First-principles data

formula  symmetry  theory  result
GaTaO₄  Imm2  PBEsol  directionally averaged hole effective mass (harmonic mean) 2.410 m_0; G_VRH 85.73 GPa; Young's modulus (Voigt–Reuss–Hill average) 226.8 GPa; highest zone-center phonon frequency of the computed cell 871.1 cm⁻¹; E − E(Cmmm ordering) 35.12 meV/atom; ν_VRH 0.323
Ca₂Al₃Ga₅  Pm  LDA  density of states within about 0.2 eV of the Fermi energy 0.210 states/eV per atom